Calculated properties

compound, system, method, remark, ¹¹⁵In nuclear quadrupole coupling constant [MHz], net unpaired spin inside the atomic Voronoi polyhedron [electrons]
bixbyite indium(III) oxide, "germanium-zinc pair (Ge_In–Zn_In), charge +1, spin 1/2, on the In site with 6 O at a mean 2.18 Å and the In site with 6 O at a mean 2.19 Å, about C1 symmetry, nucleus: In with 6 O at 2.11 to 2.43 Å, 2.43 Å from the atom with the most spin", PBEsol on HSE06 geometries, "a lower, rearranged state exists", -123, -0.002